Calculated properties

We ran SevenNet-0 (machine-learned potential) on Hf₂MgC (R3m, #160) and found that its lowest optical phonon at the zone centre (negative if imaginary) is 82.29 cm⁻¹.